First-principles data

formula & space group & system & method & calculated band gap [eV] \\
\hline
Ba2TiSnO6 & P4/mmm, no. 123 & (001) in-plane biaxial strain of +2% & r²SCANh & 3.0 \\